Task: estimate the rev-vdW-DF2 on r2SCAN+rVV10 geometries result for isolated Au atom on free-standing monolayer 1H-MoS<sub>2</sub> stretched biaxially by 6%, with two closest-spaced S vacancies on opposite faces (remark: the same calculation in r2SCAN+rVV10 missed its lab check).
Answer: −ΔE<sub>ads</sub> at the most stable site, relative to the free atom 3.60 eV, transition-state energy relative to the isolated atom, for passage through the sheet -3.36 eV, most favorable site energy, adatom on the perfect sheet as reference -2.69 eV and energy change from an adatom on the pristine sheet to the transition state for crossing the sheet -2.44 eV

Task: estimate the r2SCAN result for the complex of an interstitial C atom and a substitutional S_Ru defect in hexagonal ruthenium (Ru) (space group P6<sub>3</sub>/mmc) (96-site supercell, pair distance 3.68 Å, no shared host neighbors, C coordinated to 6 Ru) (remark: not checked against measurements; the interaction reaches far, so further shells and periodic images may matter).
Answer: binding energy E<sub>b</sub> (positive values indicate an attractive interaction) 0.224 eV

Task: estimate the PBEsol on rescaled r2SCAN geometries result for the substitutional-interstitial Ni-C pair (Ni on the Cu site) in cubic copper (Cu) (space group Fm-3m) (separated by 1.78 Å, 4 host atoms adjacent to both, 5 Cu around C, 108-site supercell) (remark: not checked against measurements).
Answer: binding energy E<sub>b</sub> (positive values indicate an attractive interaction) 0.508 eV

Q: What does RPBE on r2SCAN+rVV10 geometries give for Zn adatom on free-standing 1L 1H-MoTe<sub>2</sub> with one V_Mo point defect (remark: the same calculation in r2SCAN+rVV10 missed its lab check)?
A: The −ΔE<sub>ads</sub> at the most stable site, relative to the free atom is 1.23 eV, the transition-state energy relative to the isolated atom, for passage through the sheet is 0.10 eV, the most favorable site energy, adatom on the perfect sheet as reference is -1.36 eV and the energy change from an adatom on the pristine sheet to the transition state for crossing the sheet is -0.03 eV.

Q: What does RPBE on rescaled r2SCAN geometries give for the interstitial-interstitial H–N complex in cubic aluminum (Al) (space group Fm-3m) (108-site cell, pair separation 2.30 Å, 2 common host neighbours, H with 4 and N with 4 Al neighbours) (remark: not checked against measurements)?
A: The binding energy E<sub>b</sub> (positive values indicate an attractive interaction) is 0.138 eV.

Q: What does PBEsol on rescaled r2SCAN geometries give for the substitutional-interstitial Ru-O pair (Ru on the Co site) in cubic cobalt (Co) (space group Fm-3m) (108 atoms in the defect-free supercell) (remark: not checked against measurements)?
A: The E<sub>bind</sub> for the most energetically favourable geometry found (positive if bound) is -0.002 eV.

Q: What does r2SCAN give for the F-O pair (F off-centre on a vacant Ru site and interstitial O) in RuAl (space group Pm-3m) (CsCl type structure, 108-site supercell, 2.50 Å apart, sharing no host neighbours, F beside 2 Al and 1 Ru, O beside 2 Al and 1 Ru) (remark: not checked against measurements; may include binding to the vacancy beside F)?
A: The binding energy E<sub>b</sub> (positive values indicate an attractive interaction) is 1.197 eV.

Q: What does rev-vdW-DF2 on r2SCAN+rVV10 geometries give for single Se atom on free-standing 1H-WS<sub>2</sub> (monolayer), two S vacancies, one per face, at the shortest possible distance (remark: barely checked against measurements)?
A: The E(host) + E(free atom) − E(host + atom) at the lowest-energy site is 5.09 eV and the energy of the most stable site referenced to the pristine-sheet adatom is -3.59 eV.

Q: What does r2SCAN give for the H-O pair (interstitial H and interstitial O) in Rh (space group Fm-3m) (108-site supercell, 3.26 Å apart, sharing 1 host neighbour, H beside 6 Rh, O beside 4 Rh) (remark: not checked against measurements)?
A: The binding energy E<sub>b</sub> (positive values indicate an attractive interaction) is -0.033 eV.

Task: estimate the HSE06+rVV10 on r2SCAN+rVV10 geometries result for single Sr atom on free-standing ML 1T-ZrS<sub>2</sub> with a top-bottom S vacancy pair at the shortest possible separation (remark: the same calculation in r2SCAN+rVV10 missed its lab check; includes a lasting relaxation of the sheet; the empty opening is metastable).
Answer: −ΔE<sub>ads</sub> at the most stable site, relative to the free atom 3.46 eV, transition-state energy relative to the isolated atom, for passage through the sheet -2.18 eV, most favorable site energy, adatom on the perfect sheet as reference 0.28 eV and energy change from an adatom on the pristine sheet to the transition state for crossing the sheet 1.55 eV

Q: What does PBEsol on rescaled r2SCAN geometries give for the substitutional-interstitial Si-C pair (Si on the Mo site) in cubic molybdenum (Mo) (space group Im-3m) (108 atoms in the defect-free supercell) (remark: not checked against measurements; the interaction reaches far, so further shells and periodic images may matter)?
A: The E<sub>bind</sub> for the most energetically favourable geometry found (positive if bound) is 0.638 eV.

Task: estimate the PBEsol on rescaled r2SCAN geometries result for the substitutional-interstitial As-H pair (As on the Si site) in orthorhombic nickel monosilicide (NiSi) (space group Pnma) (MnP prototype, 96-site supercell, pair distance 2.15 Å, 2 common host neighbours, H coordinated by 3 Ni and 1 Si) (remark: not checked against measurements).
Answer: binding energy E<sub>b</sub> (positive values indicate an attractive interaction) -0.131 eV